Computed values

We ran transition-state theory on optB88-vdW//r2SCAN+rVV10 on the reaction N-H* + Ru(tmm)(CO)3 → N-Ru(CO)3(tmm·H)* (Ru(tmm)(CO)3 = tricarbonyl(trimethylenemethane)ruthenium) at a full inhibitor layer of dichlorodimethylsilane (bound by SiMe2Cl2 + H* → SiC2H6Cl* + HCl; 2.6 per nm²), less one molecule per cell, on a-Si3N4 with 4.3 NH2/nm² and 4.3 NH/nm² (1.16 nm² surface unit cell, gas-phase pressure of 10 Pa) (remark: not checked against measurements; from a constrained structure, not a true saddle; its edge-sharing tetrahedra may be unusually reactive; one patch of a glass that a learned potential made; the slab has a lower form; the true top may be higher; with estimated vibrations) and found that its kB T² d ln k/dT for the reaction from the adsorbed state at 250 °C is 1.13 eV, its log10 of the rate constant from the adsorbed state in s⁻¹ at 250 °C is 2.3, its base-10 logarithm of the reverse rate coefficient in s⁻¹ at 250 °C is 7.8 and its log10 of forward reaction events per site per second at 250 °C, disregarding the reverse reaction is -4.5.

When the reaction OH* + toluidine → C7H8N* + H2O (toluidine = p-toluidine) on methylated amorphous SiO2 with 2.8 Si-CH3/nm² and 1.4 OH/nm² (model of SiOCH) (1.45 nm² surface unit cell, gas-phase pressure of 10 Pa) is calculated with transition-state theory on rev-vdW-DF2//r2SCAN+rVV10 (remark: this method missed its lab check on sticking probabilities; one patch of a glass that a learned potential made; the slab may have a lower form), the kB T² d ln k/dT for the reaction from the adsorbed state at 250 °C is 1.82 eV, the log10 of the rate constant from the adsorbed state in s⁻¹ at 250 °C is -5.5, the base-10 logarithm of the reverse rate coefficient in s⁻¹ at 250 °C is 1.3 and the decadic logarithm of the reaction probability per incident molecule at 250 °C is -15.2.

When the reaction O-H* + Mo(MeCp)(CO)2(NO) → O-Mo(CO)2(NO)* + MeCpH (Mo(MeCp)(CO)2(NO) = dicarbonyl(methylcyclopentadienyl)(nitrosyl)molybdenum) at a full inhibitor layer of (dimethylamino)trimethylsilane (bound by SiMe3(NMe2) + H* → SiC3H9* + C2H7N; 2.7 per nm²) on OH-terminated amorphous Al2O3 (7.2 OH nm⁻²) (1.11 nm² surface unit cell, gas-phase pressure of 10 Pa) is calculated with transition-state theory on optB88-vdW//r2SCAN+rVV10 (remark: not checked against measurements; from a constrained structure, not a true saddle; one patch of a glass that a learned potential made; the slab has a lower form; with estimated vibrations), the kB T² d ln k/dT for the reaction from the adsorbed state at 250 °C is 2.34 eV, the log10 of the rate constant from the adsorbed state in s⁻¹ at 250 °C is -10.8, the base-10 logarithm of the reverse rate coefficient in s⁻¹ at 250 °C is 12.5 and the decadic logarithm of the reaction probability per incident molecule at 250 °C is -20.7.